- MoRu<sub>4</sub>Al<sub>3</sub> in I4/mmm, no. 139, (100) facet, 4.2 Å film: DFT (r2SCAN) average DOS within approximately ±0.2 eV of the Fermi level 1.062 states/eV per atom
- La2Pt6Zn in P-3m1, (0001) surface, 12.1 Å film: BEEF-vdW calculated band gap 0.00 eV